DFT results

chlorinated m-HfO2(-111), Cl areal density 9.2 × 10¹⁴ cm⁻², reaction Hf* + pyridine(g) → Hf(py)* (py = pyridine) at a top Hf atom (originally bonded to 4 O and 3 Cl), 1.31 nm² cell by ωB97M-V//r2SCAN+rVV10 (remark: not checked against measurements; includes the strain of a crowded layer; may include a rearrangement of the surface) → energy change on ligand uptake -1.63 eV
low-density non-crystalline InGaZnO4 (mass density 4.75 g/cm³), O atom (bonded to 2 Ga and 1 Zn; 3.48 Å from the defect) at interstitial H (charge +1; as a hydroxyl; nearest metals Ga at 2.3 Å, Ga at 2.6 Å, In at 2.7 Å, Ga at 2.9 Å and Ga at 3.1 Å) by HSE06 on r2SCAN geometries (remark: such values missed their lab check; a learned potential made the glass; includes a lasting rearrangement of the glass) → ¹⁷O NMR quadrupolar coupling parameter C_Q 6.30 MHz
Pt⁺ + PF3 + 2e⁻ product channel in the electron ionization of gas-phase Pt(PF3) by PBE0-D3(BJ)//ωB97X-D3(BJ) (remark: not checked against measurements; includes a large, rough spin-orbit shift) → reaction threshold energy from thermochemistry at 0 K 11.88 eV
single water molecule introduced into a-Ga2O3 (remaining whole or reacting to form two -OH groups), at a site beside a void where it rests at charge 0 as a whole molecule, with O bonded to Ga at 2.20 Å, Fermi level at the conduction band minimum, against water vapour by r2SCAN (remark: a learned potential made the glass; not checked against measurements, and a related check on crystals missed; without dispersion; one site in one model) → formation energy of the defect in the 0 charge state -0.36 eV
the gas-phase dissociation TeH(tBu) → TeH + tBu by ωB97M-V//ωB97X-D3(BJ) (remark: not checked against measurements) → dissociation energy at 0 K 1.95 eV
amorphous In-Ga-Zn oxide (In:Ga:Zn = 4:1:1), O atom (neighbours Ga at 1.82 Å (which has 4 O), Ga at 1.87 Å (4 O), Zn at 2.05 Å (4 O); 3.23 Å from the defect) at an O vacancy holding one H (charge +1; as H on metal; the missing O was bonded to 1 In and 2 Ga; nearest metals Ga at 1.8 Å, In at 2.3 Å, Ga at 2.7 Å, In at 3.6 Å and In at 3.6 Å) by LAK ΔSCF on r2SCAN geometries (remark: not checked against measurements; a learned potential made the glass; without the cell's charged background, about 0.2 eV higher per unit of positive charge) → O 1s core-level binding energy shift relative to the O average in the defect-free film 0.82 eV
non-crystalline In–Ga–Zn oxide with [In]:[Ga]:[Zn] = 1:2:1, O atom (neighbours Ga at 1.82 Å (which has 4 O), In at 2.06 Å (4 O), In at 2.24 Å (5 O); 3.21 Å from the defect) at an O vacancy (charge +2; the missing O was bonded to 2 Ga and 1 Zn; nearest metals Zn at 2.1 Å, Ga at 2.7 Å, Ga at 2.9 Å, Ga at 3.3 Å and Ga at 3.3 Å), 1 eV broadening, energy scale calibrated to ZnO's measured peak by LAK with a full core hole on r2SCAN geometries (remark: not checked against measurements; a learned potential made the glass; includes a lasting rearrangement of the glass) → O K-edge σ_abs at peak 1 of 2 0.67 Mb, O K-edge absorption cross section at the 2nd of 2 peaks 0.94 Mb
single Ag atom on free-standing ML 1H-MoS2 with an in-plane S divacancy, both vacancies in the top face at adjacent sites by HSE06+rVV10 on r2SCAN+rVV10 geometries (remark: not checked against measurements) → through-layer migration barrier for an atom landing on the upper face, relative to its landing site 5.43 eV, through-layer migration barrier for an atom landing on the lower face, relative to its landing site 4.09 eV
amorphous SiO2 surface bearing 4.1 OH groups per nm², reaction O-H* + Hf(MeCp)2Me2 → O-Hf(MeCp)Me2* + MeCpH (Hf(MeCp)2Me2 = dimethylbis(methylcyclopentadienyl)hafnium), 1.45 nm² cell, gas at 10 Pa by transition-state theory on optB88-vdW//r2SCAN+rVV10 (remark: r2SCAN+rVV10 missed its lab check on sticking probabilities; one patch of a glass that a learned potential made; the saddle may be that of another motion; the slab has a lower form; with estimated vibrations) → log10(k/s⁻¹) from the adsorbed state at 250 °C -0.5
first transition state in the aqueous oxidation of the Ge-Ge bond of Ge(GeH3)(SiH3)(OH)-GeH3 (a cluster model of SiGe) by H2O2, 3 further explicit waters, etchant at 1 mol/L, multistep oxidation; at this point: Ge-O forms and 3 H transfers by B3LYP-D4/C-PCM → distance between the central Ge and the leaving Ge 2.436 angstrom, magnitude of the imaginary frequency ν‡ 401 cm⁻¹, forming Ge–O bond distance 2.492 angstrom, ∠(incoming group···central atom–leaving group) 83 deg
aqueous reaction Si(OH)3-OH + NH3 (Si-O bond cleavage), 3 further explicit waters, etchant at 1 mol/L, associative path by ωB97M-V/SMD//B3LYP-D4 (remark: this method missed its lab check) → activation free energy at 25 °C (largest rise from the reactants or any earlier minimum) 110.5 kJ mol⁻¹, log10 of the Eyring rate constant per bond (s⁻¹) at 25 °C and 1 M etchant -6.6, base-10 logarithm of the second-order rate constant per bond in L/(mol·s) from the Eyring equation at 25 °C and infinite dilution -6.6
N on O's site in amorphous In-Ga-Zn oxide (In:Ga:Zn = 2:2:1), at an O site originally bonded to In at 2.10 Å, In at 2.11 Å, In at 2.16 Å, In at 2.65 Å, Fermi level at the conduction band minimum, against ½N2 and ½O2 by HISS (remark: a learned potential made the glass; not checked against measurements, and a related check on crystals missed; one site in one model) → formation energy of the defect in the +1 charge state 6.33 eV, formation energy of the defect in the -1 charge state 3.22 eV
amorphous Al2O3 surface bearing 7.2 OH groups per nm², reaction imidazole → N2C3H3* + H* (by N-H scission), 1.11 nm² cell by rev-vdW-DF2//r2SCAN+rVV10 (remark: r2SCAN+rVV10 missed its lab check on barriers; one patch of a glass that a learned potential made; the slab has a lower form) → reaction barrier from the adsorbed state 1.81 eV, transition-state level, with the zero of energy at the separated reactants 0.36 eV
Hf-doped wurtzite Al0.75Sc0.25N with Hf on 12.5% of cation sites and charge-compensating vacancies on 4.17% of cation sites, stress-free, one quasi-random Al28Sc12Hf6N48 cell by r2SCAN+rVV10 → average Born effective charge of N perpendicular to the c axis -2.79 e, mean Z*33 of N (3 ∥ c) -3.05 e
diamond cubic Si, Ca at an interstitial site (Ca_i), charge +1, spin 1/2, about C3v symmetry, nucleus: Si with 4 Si at 2.35 to 2.36 Å, 4.56 Å from the atom with the most spin, mean of 3 alike by r2SCAN on HSE06 geometries (remark: probably depends on the cell's size; the isotropic part lacks core polarization) → isotropic hyperfine constant a(²⁹Si) -31.5 MHz, anisotropic HF interaction constant b for ²⁹Si (defined by A∥ = a + 2b) 0.18 MHz
combined attack of HF and H3O⁺ in water that cleaves the Zr–N bond of the oxidized zirconium nitride surface model Zr(OH)3-NHZr(OH)3, 3 further explicit waters, etchant at 1 mol/L, its parts already together, a path on which the metal first binds the new group by ωB97M-V/SMD//B3LYP-D4 (remark: this method missed its lab check; rough, as its top isn't a saddle; the metal has fewer neighbors than in many solids, so may react far more easily than its film; the metal may hold too few waters; ωB97M-V's barriers on metals are below measured ones; forms with a further bridge, which can be much lower, were left out) → ΔG‡ component at 25 °C from the electronic energy in vacuum 53.4 kJ mol⁻¹, ΔΔG‡_solv (continuum model, 25 °C) 15.9 kJ mol⁻¹, zero-point energy contribution to the Gibbs free energy of activation at 25 °C -9.6 kJ mol⁻¹, thermal enthalpy contribution to ΔG‡ at 25 °C 0.4 kJ mol⁻¹, −TΔ‡S (25 °C) -2.0 kJ mol⁻¹
gas-phase oxidative addition Rh(C2H4)Cp + Si2H6 → Rh(C2H4)(SiH3)2Cp by ωB97X-D3(BJ) → ΔS of reaction at 1 bar and 298 K -177.7 J/(mol K), ZPE contribution to the enthalpy of reaction 14.6 kJ mol⁻¹
Ge substituting for one Ru atom 3.9 Å beneath the stepped Ru(10-15) surface by rev-vdW-DF2 (remark: this method missed its lab check on pure metals) → substitution energy E_sub (Ge on the Ru site, elemental solid reference states) 0.24 eV
gas-phase reaction Ga(NMe2)3 + H2O → Ga(NMe2)2(OH) + HNMe2 by ωB97M-V//PBE0-D3(BJ) (remark: not checked against measurements) → ΔH(298 K) of reaction -22.5 kJ mol⁻¹, Gibbs free energy of reaction at 298 K and 1 bar -35 kJ mol⁻¹, Gibbs free energy of reaction at 500 K and 1 bar -44 kJ mol⁻¹, Gibbs free energy of reaction at 700 K and 1 bar -53 kJ mol⁻¹
hexagonal GeO2, diffusion of O-site N via O vacancies, path: the lowest for long-range travel, charge -1 by HSE06 (remark: not checked against measurements) → E_mig 3.50 eV
amorphous In-Ga-Zn oxide (In:Ga:Zn = 10:1:1), O atom (bonded to 4 In; 3.75 Å from the defect) at an O vacancy (charge +2; the missing O was bonded to 4 In; nearest metals In at 2.3 Å, In at 2.4 Å, In at 2.4 Å, In at 2.8 Å and In at 3.4 Å) by r2SCAN (remark: such values missed their lab check; a learned potential made the glass) → ¹⁷O NMR quadrupolar coupling parameter C_Q 2.28 MHz, asymmetry parameter η of the electric field gradient tensor 0.23
In1 Ni2 Y2 [P4/mbm], r2SCAN structure by r2SCAN → vF (Fermi-surface average) 4.51 ×10⁵ m/s
wet-etch step in which aqueous OH⁻ cleaves the Ge-H bond of the Ge cluster model Ge(GeH3)2(OH)-H, 3 further explicit waters, etchant at 1 mol/L, an alternative to the lowest path found, associative path by PBE0-D3(BJ)/SMD//B3LYP-D4 (remark: this method missed its lab check; ωB97M-V's barriers for Ge and SiGe are far above those from measured etch rates) → activation free energy at 25 °C (largest rise from the reactants or any earlier minimum) 103.2 kJ mol⁻¹
amorphous WO3 with 4.1 OH per nm² (a model of tungsten's native oxide), tricarbonyl(trimethylenemethane)ruthenium adsorbed on a full inhibitor layer of acetic acid (bound by AcOH + OH* → C2H3O2* + H2O; 3.4 per nm²), less one molecule per cell,, 1.46 nm² cell by transition-state theory on optB88-vdW//r2SCAN+rVV10 (remark: not checked against measurements; one patch of a glass that a learned potential made; with estimated vibrations) → Arrhenius parameter Ea of molecular desorption at 250 °C 0.84 eV, base-10 logarithm of the rate constant for desorption of the intact molecule in s⁻¹ at 150 °C 7.6, base-10 logarithm of the rate constant for desorption of the intact molecule in s⁻¹ at 250 °C 9.5, base-10 logarithm of the rate constant for desorption of the intact molecule in s⁻¹ at 350 °C 10.8
a-InZnO (In:Zn = 1:2), In atom (bonded to 5 O at 2.06 to 2.19 Å), defect-free, quenched sample 2 by r2SCAN with semicore states (remark: such values missed their lab check, which had only other elements; a learned potential made the glass) → ¹¹⁵In quadrupolar coupling constant C_Q 157 MHz
gaseous 1-methylcyclopentadiene (MeCpH), C atom (bonded to H and 2 C; C-C 1.35 to 1.50 Å), isolated molecule by HSE06 ΔSCF on r2SCAN+rVV10 geometries → C 1s core-electron binding energy (CEBE) relative to vacuum after calibration to a single measured line 289.79 eV, EB(C 1s) − EB(C 1s of C bonded to 4 H in gas-phase CH4) -1.05 eV
a-C:H (36 at.% H, C96H54), one NH3 molecule, at one cell's lowest site, centred 2.6 Å from the nearest atom of the undisturbed glass, closest contact H to H 2.43 Å, at rest by r2SCAN+rVV10 (remark: the glass is a bond-switching model; for the intact gas, which may also react with the glass) → net Bader charge on the molecule 0.00 e, greatest distance between bonded atoms of the molecule 1.023 angstrom, maximum host-atom displacement 0.02 angstrom, strain energy E_strain of the host glass 0.00 eV
bare CoSi2(111), ending in a Si-Co-Si trilayer, etch step NF3(g) → F (on 1 Si) + NF2 (near the surface, with no covalent bond to it) (NF3 breaking its N-F bond), 1.10 nm² cell by transition-state theory on rev-vdW-DF2//r2SCAN+rVV10 (remark: not checked against measurements; the path was followed in a higher electronic state) → log10 of the reaction rate per free site (s⁻¹) from the gas at 1 Torr and 25 °C 1.8, log10 of the reaction rate per free site (s⁻¹) from the gas at 1 Torr and 250 °C 2.5, log10 of the reaction rate per free site (s⁻¹) from the gas at 1 Torr and 600 °C 3.0, log10(k/s⁻¹) from the adsorbed state at 25 °C 10.3
reaction TiF* → Ti* + F* on Si-terminated C54-TiSi2(111) precovered with 8.8 Si per nm², 1.36 nm² cell by optB88-vdW//rev-vdW-DF2 (remark: the same calculation in rev-vdW-DF2 missed its lab check on clean surfaces' barriers; the surface itself rearranges; no saddle was found on the path) → activation energy along the proposed path, from the adsorbed reactant 0.92 eV, height of the proposed path's energy maximum above the individually adsorbed products 0.17 eV, highest energy along the proposed pathway minus the clean-surface value, both relative to the gas phase -0.20 eV
reaction HiPr-amd* → iPr-amd* + H* on Cu(111), HiPr-amd: N,N'-diisopropylacetamidine, iPr-amd: N,N'-diisopropylacetamidinate by harmonic transition-state theory on optB88-vdW//rev-vdW-DF2 (remark: the same calculation in rev-vdW-DF2 missed its lab check on barriers) → 200 °C forward rate constant, log10(k/s⁻¹) 3.6, 300 °C forward rate constant, log10(k/s⁻¹) 5.2, 400 °C forward rate constant, log10(k/s⁻¹) 6.3, log10 of the reverse reaction rate per site in s⁻¹ at unit coverages and 300 °C 6.6, log10 of the reactive sticking coefficient at 300 °C -2.7
non-crystalline In–Ga–Zn oxide with [In]:[Ga]:[Zn] = 1:3:2, O atom (bonded to 1 In, 1 Ga and 1 Zn at 1.82 to 2.11 Å), defect-free, quenched sample 5 by r2SCAN with semicore states (remark: such values missed their lab check; a learned potential made the glass) → ¹⁷O NMR quadrupolar coupling parameter C_Q 5.22 MHz
gaseous Hf(OMe)3(SMe), name: (methanethiolato)trimethoxohafnium by r2SCAN-D4//ωB97X-D3(BJ) (remark: not checked against measurements; the ion is at best metastable) → anion VDE 1.21 eV